Computed values

Crystal  Space group  Method  Result
Sc6CoNi5  Cmmm  r2SCAN meta-GGA  minimum Sc–Co interatomic distance 2.72 angstrom; minimum Sc–Ni interatomic distance 2.72 angstrom
NaBa$_2$Ag$_2$  P4/mbm  r2SCAN meta-GGA  formation energy from the elements -0.21 eV atom⁻¹
LaMnCoC$_2$  I$\bar{4}$m2  r2SCAN meta-GGA  principal EFG component V$_{zz}$ at the La site -17.4 ×10²¹ V/m²; quadrupole asymmetry parameter for lanthanum 0.00; magnitude of C$_Q$(La) 86.9 MHz; highest nuclear quadrupole resonance frequency of lanthanum 18.6 MHz; principal EFG component V$_{zz}$ at the Mn site 5.05 ×10²¹ V/m²; quadrupole asymmetry parameter for manganese 0.00
Ac$_2$ZnTiO$_6$  P4mm  r2SCAN shifted to the HSE06 gap  direct optical absorption onset E$_{onset}$ at 1 μm⁻¹ 4.63 eV; theoretical energy difference ΔE (absorption onset minus band gap) 1.01 eV; direct optical absorption onset E$_{onset}$ at 10 μm⁻¹ 5.04 eV; linear absorption coefficient (direct transitions, 589 nm) 0.00 per μm; ideal solar conversion efficiency of a 0.5 micron thick PV cell without phonon-assisted absorption 0.0 %